Simulation summary

| Formula | System | Functional | Remark | ε_∞ (mean) |
|---|---|---|---|---|
| polar orthorhombic (Pca21) ZrO2 with Ga on 6.25% of the cation sites, Sc on 6.25% of the cation sites and compensating vacancies on 3.12% of the O sites | stress-free, one quasi-random Zr28Ga2Sc2O62 cell | r2SCAN | not checked against measurements; the polar phase is strongly distorted | 4.87 |
| m-ZrO2 (space group P21/c) with substitutional Gd at 6.25% and Ge at 3.12% of cation sites plus charge-compensating vacancies at 1.56% of O sites | stress-free, one quasi-random Zr29Gd2GeO63 cell | r²SCAN+rVV10 | not checked against measurements | 4.78 |
| P21/c monoclinic phase of HfO2 with In dopants on 6.25% of cation sites and Ta co-dopants on 6.25% | stress-free, one quasi-random Hf28In2Ta2O64 cell | r2SCAN | not checked against measurements | 4.60 |
| tetragonal (P42/nmc) HfO2 with Gd on 12.5% of the cation sites and compensating vacancies on 3.12% of the O sites | clamped to the polar phase's (001) plane at -2% biaxial strain, in its own lowest orientation, one quasi-random Hf28Gd4O62 cell | r2SCAN | not checked against measurements; the tetragonal cell is distorted, and is tetragonal only on average | 4.64 |
| gallium-doped tetragonal Hf0.5Zr0.5O2 (space group P42/nmc) with Ga on 6.25% of its cation sites and compensating vacancies on 1.56% of its O sites | clamped to the polar phase's (111) plane at +3% biaxial strain, in its own lowest orientation, one quasi-random Hf15Zr15Ga2O63 cell | r2SCAN | not checked against measurements; the tetragonal cell is distorted, and is tetragonal only on average | 4.75 |
| tetragonal (P42/nmc) Hf0.5Zr0.5O2 with Ca on 3.12% of the cation sites and compensating vacancies on 1.56% of the O sites | clamped to the polar phase's (001) plane at 0% biaxial strain, in its own lowest orientation, one quasi-random Zr16Hf15CaO63 cell | PBEsol | not checked against measurements | 5.29 |
| tetragonal (P42/nmc) HfO2 with Y on 3.12% of the cation sites and Ta on 3.12% of the cation sites | stress-free, one quasi-random Hf30YTaO64 cell | r²SCAN+rVV10 | not checked against measurements; the cell is held, and may deform if free | 4.76 |
| tetragonal (P42/nmc) ZrO2 with Ca on 3.12% of the cation sites and compensating vacancies on 1.56% of the O sites | clamped to the polar phase's (001) plane at -1% biaxial strain, in its own lowest orientation, one quasi-random Zr31CaO63 cell | r2SCAN | not checked against measurements | 5.01 |
| tetragonal (P42/nmc) ZrO2 with La on 3.12% of the cation sites, Y on 3.12% of the cation sites and compensating vacancies on 1.56% of the O sites | stress-free, one quasi-random Zr30LaYO63 cell | HSE06 | not checked against measurements | 4.67 |
| 6.25 cat.% Al-doped tetragonal HfO2 (P42/nmc) with 1.56% compensating plus 3.12% uncompensated vacancies on the O sites | stress-free, one quasi-random Hf30Al2O61 cell | HSE06 | not checked against measurements; the tetragonal cell is distorted, and is tetragonal only on average | 4.59 |
| tetragonal (P42/nmc) Hf0.5Zr0.5O2 with Pb on 3.12% of the cation sites and compensating vacancies on 1.56% of the O sites | stress-free, one quasi-random Zr16Hf15PbO63 cell | PBEsol | not checked against measurements; the tetragonal cell is distorted, and is tetragonal only on average; the cell is held, and may deform if free | 5.41 |
| P42/nmc-phase Hf0.75Zr0.25O2 with 4.69% O-site vacancies left uncompensated | stress-free, one quasi-random Hf24Zr8O61 cell | HSE06 | not checked against measurements | 5.09 |